First-principles data

We ran r2SCAN ΔSCF on an In atom (with a share of the trapped electrons; neighbours O at 2.06, 2.11 and 2.14 Å; nearest metal In at 2.87 Å; 2.76 Å from the defect) at an O vacancy (charge 0; the missing O was bonded to 3 In and 1 Ga; nearest metals In at 2.2 Å, Ga at 2.2 Å, In at 2.4 Å, In at 2.8 Å and In at 3.0 Å) in underdense amorphous InGaZnO₄ of density 5.53 g/cm³ (remark: not checked against measurements; a learned potential made the glass) and found that its In 3d core-level binding energy shift relative to the In average in the defect-free film is 0.04 eV.